Simulation summary

LDA gives Zr-substituted wurtzite GaN (cation-site fraction 6.25%) with compensating cation vacancies (cation-site fraction 2.08%) (stress-free, one quasi-random Ga44Zr3N48 cell, uniform polarization reversal through the layered hexagonal structure) (remark: the same calculation in r2SCAN+rVV10 missed its lab check; real films switch at far lower fields) an intrinsic switching field from the maximum slope of the energy path, forward of 31.6 MV/cm and an intrinsic E_c from the steepest slope of the path (backward) of 31.6 MV/cm.
PBEsol predicts that a single Co adatom on Mo(110) with Al in a quarter of its top layer (remark: the same calculation in r2SCAN+rVV10 missed its lab check on metal adatoms; functionals disagree on its spin; the added element's arrangement is assumed) has an energy of adsorption from the free atom (negative for stable adsorption) of -5.048 eV.
r2SCAN predicts that the 36 Zn atoms in indium zinc oxide (amorphous, 1 In per 1 Zn) (defect-free, quenched sample 3) (remark: not checked against measurements; a learned potential made the glass) has an initial-state Zn 1s XPS shift (std. dev. over atoms) of 0.32 eV, a most negative deviation of the initial-state zinc 1s binding energy from its mean of -0.65 eV and a maximum ΔE_B(Zn 1s) (initial-state, relative to the atoms' mean) of 0.85 eV.
r²SCAN+rVV10 on rescaled rev-vdW-DF2 geometries predicts that Al in place of one Si atom 0.6 Å below the Co/Si-terminated CoSi(100) surface (remark: the same calculation in rev-vdW-DF2 missed its lab check on pure metals; the slab may have a lower magnetic state) has an E_seg (vs. equivalent site 4.4 Å deep, negative when this site is preferred) of 0.05 eV.
r²SCAN-D4//ωB97X-D3(BJ) gives the gas-phase dissociative electron attachment e⁻ + TiMeF2 → TiF2 + CH3⁻ (remark: not checked against measurements) a thermodynamic threshold (T = 0 K) of 2.82 eV.
optB88-vdW//rev-vdW-DF2 predicts that EtCpH* → EtCp* + H* on the Ir(111) surface (EtCpH: 1-ethylcyclopentadiene) (remark: not checked against measurements) has a reaction energy relative to isolated adsorbed species, without coadsorbate interactions of -0.33 eV.
r2SCAN gives an O atom (bonded to 1 In and 2 Ga; to 1 In, 2 Ga and 1 Zn without the defect; 2.88 Å from the defect) at an O vacancy (charge +2; the missing O was bonded to 1 In, 2 Ga and 1 Zn; nearest metals Ga at 2.4 Å, Zn at 2.5 Å, In at 2.5 Å, Ga at 2.8 Å and Ga at 3.6 Å) in amorphous In-Ga-Zn oxide (In:Ga:Zn = 1:2:1) (remark: such values missed their lab check; a learned potential made the glass) a nuclear quadrupole coupling constant C_Q of ¹⁷O of 4.49 MHz and a quadrupole asymmetry parameter η of 0.89.
r²SCAN+rVV10 gives a freestanding HfO₂ membrane with (010) faces and 4 cation layers, derived from the polar oIII polymorph (Pca2_1) (polar axis c, with 2 H2O taken up on each face per 26 Å² cell) (remark: this method missed its lab check) a specific surface energy (mean of both faces, relative to the crystal and free H2O at 0 K) of -0.14 J/m2 and a ΔE per adsorbed H₂O with respect to the clean film (negative when adsorption is favored) of -2.017 eV.
r²SCAN+rVV10 gives the reaction C3H9OSi* + H* → C3H10OSi at a full inhibitor layer of hexamethyldisilazane (bound by SiMe3(NHSiMe3) + H* → SiC3H9* + SiC3H11N; 0.7 per nm²) on methylated a-SiO₂ (SiOCH model) with 2.8 Si-CH₃ and 1.4 OH per nm² (1.45 nm² cell) (remark: this method missed its lab check on layers' densities and losses; from a constrained structure, not a true saddle; one patch of a glass that a learned potential made; the products lie above the transition state; the saddle may be that of another motion; the slab may have a lower form) a barrier height of 5.67 eV.
ωB97M(2)//PBE0-D3(BJ) predicts that the gas-phase reaction Cu(guan) → Cu + guan (guan: N,N'-diisopropyl-2-dimethylamidoguanidinato) (remark: not checked against measurements) has a BDE_298 of 278.7 kJ mol⁻¹.
r²SCAN-D4//PBE0-D3(BJ) predicts that the gas-phase reaction SbCl3(NH3) → SbCl3 + NH3 (remark: not checked against measurements) has a BDE_298 of 42.0 kJ mol⁻¹.
r²SCAN+rVV10 predicts that Al₀.₇₅Sc₀.₂₅N (wurtzite), Zn content 4.17% and Zr content 4.17% of cation sites (stress-free, one quasi-random Al32Sc12Zr2Zn2N48 cell) has a Bader charge of Al (average) of 2.49 e, a Bader charge of Zr (average) of 2.28 e, a Bader charge of Sc (average) of 1.89 e, a Bader charge of Zn (average) of 1.08 e and a Bader charge of N (average) of -2.27 e.